Computed values

At the optB88-vdW//r2SCAN+rVV10 level, Hf(NO3)4 adsorbed on a full inhibitor layer of butanethiol (bound by BuSH → C4H9S* + ½ H2; 6.1 per nm²) on Cu(111) (clean surface) (simulation cell cross-section 1.48 nm²) (remark: not checked against measurements) shows an adsorption energy of the intact molecule, negative when bound of -0.90 eV.
According to r2SCAN+rVV10, bis(cyclopentadienyl)cobalt adsorbed on Ru(0001) (clean surface) (simulation cell cross-section 1.01 nm²) has an adsorption energy of the intact molecule, negative when bound of -1.92 eV.
According to r2SCAN+rVV10, MoO2Cl2 adsorbed on a full inhibitor layer of diethyl sulfide (bound by Et2S → C2H5S* + C2H5*; 2.6 per nm²), less one molecule per cell, on Mo(110) (clean surface) (simulation cell cross-section 1.54 nm²) (remark: not checked against measurements; the reference layer relaxed to a lower form) has an adsorption energy of the intact molecule, negative when bound of -4.45 eV.
According to ωB97M-V//r2SCAN+rVV10, bis(ethylcyclopentadienyl)ruthenium adsorbed on a full inhibitor layer of (dimethylamino)trimethylsilane (bound by SiMe3(NMe2) + H* → SiC3H9* + C2H7N; 2.0 per nm²), less one molecule per cell, on (0001) surface of β-Si3N4 with 6.0 OH and 6.0 NH groups per square nanometre (simulation cell cross-section 1.50 nm²) (remark: not checked against measurements; the slab has a lower form) has an adsorption energy of the intact molecule, negative when bound of -1.24 eV.
According to rev-vdW-DF2//r2SCAN+rVV10, MoOCl4 adsorbed on a full inhibitor layer of pyridine (bound by pyridine → C5H4N* + ½ H2; 4.5 per nm²), less one molecule per cell, on pristine (100) surface of TiN (simulation cell cross-section 1.78 nm²) (remark: not checked against measurements) has an adsorption energy of the intact molecule, negative when bound of -2.42 eV.
At the optB88-vdW//r2SCAN+rVV10 level, dicarbonyl(cyclopentadienyl)cobalt adsorbed on amorphous SiO2 with 4.1 OH per nm² (1.45 nm² cell) (remark: not checked against measurements; one patch of a glass that a learned potential made; the slab has a lower form) shows an adsorption energy of the intact molecule, negative when bound of -1.13 eV.
At the r2SCAN+rVV10 level, Mo(CO)6 adsorbed on a full inhibitor layer of butylphosphonic acid (bound by BuPO3H2 → PC4H10O3* + ½ H2; 5.4 per nm²), less one molecule per cell, on W(110) (clean surface) (simulation cell cross-section 1.48 nm²) (remark: not checked against measurements; the reference layer relaxed to a lower form) shows an adsorption energy of the intact molecule, negative when bound of -0.54 eV.
At the RPBE//r2SCAN+rVV10 level, H2 adsorbed on bare cubic TaN(100), distorted (simulation cell cross-section 1.54 nm²) (remark: not checked against measurements; a structure isn't fully relaxed; its electronic state is in doubt; the ideal slab's distortion is peculiar to this cell) shows an adsorption energy of the intact molecule, negative when bound of 0.14 eV.
According to optB88-vdW//r2SCAN+rVV10, tetrakis(dimethylamido)hafnium adsorbed on a full inhibitor layer of butanethiol (bound by BuSH + OH* → C4H9S* + H2O; 5.2 per nm²), less one molecule per cell, on non-crystalline InGaZnO4 with 6.9 surface OH groups per square nanometer (simulation cell cross-section 1.16 nm²) (remark: not checked against measurements; one patch of a glass that a learned potential made; the slab has a lower form) has an adsorption energy of the intact molecule, negative when bound of -0.90 eV.
At the r2SCAN+rVV10 level, H2 adsorbed on a full inhibitor layer of (dimethylamino)trimethylsilane (bound by SiMe3(NMe2) + H* → SiC3H9* + C2H7N; 2.5 per nm²) on non-crystalline HfO2 with 6.7 surface OH groups per square nanometer (simulation cell cross-section 1.19 nm²) (remark: this method missed its lab check on layers' densities and losses; one patch of a glass that a learned potential made) shows an adsorption energy of the intact molecule, negative when bound of -0.13 eV.
At the HSE06-D3(BJ)//r2SCAN+rVV10 level, MoO2Cl2 adsorbed on a full inhibitor layer of acetic acid (bound by AcOH + OH* → C2H3O2* + H2O; 3.4 per nm²) on amorphous WO3 surface bearing 4.1 OH groups per square nanometer, a model of the native oxide on W metal (simulation cell cross-section 1.46 nm²) (remark: not checked against measurements; one patch of a glass that a learned potential made) shows an adsorption energy of the intact molecule, negative when bound of -1.05 eV.
At the r2SCAN+rVV10 level, SiCl4 adsorbed on a-Si2N2O with NH2, OH and NH surface densities of 1.7, 3.4 and 3.4 nm⁻² (simulation cell cross-section 1.18 nm²) (remark: not checked against measurements; one patch of a glass that a learned potential made; the slab has a lower form) shows an adsorption energy of the intact molecule, negative when bound of -0.45 eV.
At the HSE06-D3(BJ)//r2SCAN+rVV10 level, MoCl5 adsorbed on a full inhibitor layer of aniline (bound by aniline + OH* → C6H6N* + H2O; 4.2 per nm²) on Cu2O(100) with 5.6 bridging OH/nm² (model of native copper oxide) (simulation cell cross-section 1.43 nm²) (remark: not checked against measurements; its electronic state is in doubt; the adsorbed precursor is ionized, so this holds only at about one per cell) shows an adsorption energy of the intact molecule, negative when bound of -0.80 eV.
According to HSE06-D3(BJ)//r2SCAN+rVV10, bis(ethylcyclopentadienyl)ruthenium adsorbed on hydroxylated monoclinic ZrO2(-111) with 4.5 bridging OH nm⁻² (simulation cell cross-section 1.33 nm²) (remark: not checked against measurements) has an adsorption energy of the intact molecule, negative when bound of -1.31 eV.
According to HSE06-D3(BJ)//r2SCAN+rVV10, butanethiol adsorbed on non-crystalline TiO2 with 4.1 surface OH groups per square nanometer (simulation cell cross-section 1.46 nm²) (remark: not checked against measurements; one patch of a glass that a learned potential made) has an adsorption energy of the intact molecule, negative when bound of -1.26 eV.
At the HSE06-D3(BJ)//r2SCAN+rVV10 level, MoO2Cl2 adsorbed on a full inhibitor layer of 3-hexyne (bound by hexyne + H* → C6H11*; 2.7 per nm²) on amorphous MoO3 with 4.1 OH per nm² (a model of molybdenum's native oxide) (1.46 nm² cell) (remark: not checked against measurements; one patch of a glass that a learned potential made) shows an adsorption energy of the intact molecule, negative when bound of -0.73 eV.
At the HSE06-D3(BJ)//r2SCAN+rVV10 level, tetrakis(ethylmethylamido)hafnium adsorbed on Si(100)-(2×1), with one H on each dimer atom (1.18 nm² cell) (remark: not checked against measurements) shows an adsorption energy of the intact molecule, negative when bound of -0.95 eV.
According to rev-vdW-DF2//r2SCAN+rVV10, MoO2Cl2 adsorbed on a full inhibitor layer of aniline (bound by aniline → C6H6N* + ½ H2; 2.0 per nm²) on Co(0001) (clean surface) (simulation cell cross-section 1.47 nm²) (remark: not checked against measurements; the inhibitors move aside, over an unknown barrier) has an adsorption energy of the intact molecule, negative when bound of -1.35 eV.